Computed values

Q: What does HSE06 give for a H interstitial defect complexed with a substitutional C impurity in c-silicon (charge 0, spin 1/2, about C3v symmetry, nucleus: Si with 4 Si at 2.35 to 2.37 Å, 3.86 Å from the atom with the most spin, mean of 6 alike) (remark: the isotropic part lacks core polarization)?
A: The ²⁹Si principal hyperfine coupling constant (smallest in magnitude) is -6.78 MHz, the ²⁹Si A-tensor principal component of second-largest magnitude is -7.09 MHz and the ²⁹Si A-tensor eigenvalue of greatest magnitude is -8.73 MHz.